DFT results

Q: What does DFT-PBEsol give for the band of the symmetric Ge-H stretch of GeH3 bonded to Ge (one mode per cell) at the reacting site before the step GeH3* → GeH* + H2(g) (at two bonded surface atoms (Ge-GeH3 and Ge-H)) on otherwise H-terminated Si(110) (1.3 nm² surface cell)?
A: The harmonic vibrational frequency is 2053 cm⁻¹.